Simulation summary

rev-vdW-DF2 gives CoCp2 adsorbed on bare W(110) (intact molecule, surface coverage 0.88 nm^-2) (remark: the same calculation in r2SCAN+rVV10 missed its lab check; partly dissociated, with a bond stretched by over 18%) an E_ads (negative for stable adsorption) of -3.67 eV.
rev-vdW-DF2//r2SCAN+rVV10 gives Ti(OiPr)4 adsorbed on fluorinated wurtzite ZnO(10-10), with 11.9 F per nm² (intact molecule, surface coverage 0.50 nm^-2) (remark: not checked against measurements; the surface is metastable, as it has a lower form; a bond of the surface opens) an E_ads (negative for stable adsorption) of -1.96 eV.